Formula  Case  Method  Remark  Energy change on moving the solute from its most stable site in bulk W to this site (negative if bound) [eV]
interstitial carbon at the asymmetric Σ27 grain boundary (1 -4 1)/(-11 -4 5) in body-centred cubic tungsten (35.4° misorientation)  MLIP stability rank 1/77 (rank 1 most stable), solute coverage 0.78 atoms/nm²  RPBE  not checked against measurements; the solute changed the boundary's structure  -3.04